Calculated properties

Ga5As3S3 (space group No. 25), arsenic-on-gallium antisite, under growth conditions most conducive to the defect, on the 1a site at (0, 0, 0) by r2SCAN with HSE06 band edges (remark: further charges may be stable) -> formation energy in the +2 charge state with the Fermi level at the valence band maximum 0.51 eV, formation energy in the +1 charge state with the Fermi level at the valence band maximum 0.90 eV, formation energy in the 0 charge state with the Fermi level at the valence band maximum 1.76 eV
CaTiTeO6 (space group No. 149), substitutional antimony impurity at the tellurium site by r2SCAN with HSE06 band edges (remark: further charges may be stable) -> unpaired-electron count n_unp at a net charge of 0 1, unpaired-electron count n_unp at a net charge of -1 0.00
Be2Sn2AsP3 (space group C2), (11-1) surface, ending in P over BeSn, from the bulk band edges by HSE06 -> ionization potential 5.54 eV
Sr6GaN5(0001) surface (space group No. 193), a half-occupied layer of Sr termination above GaN3 by r2SCAN (remark: The ionisation energy lies outside the usual range, so it may be wrong) -> workfunction 1.44 eV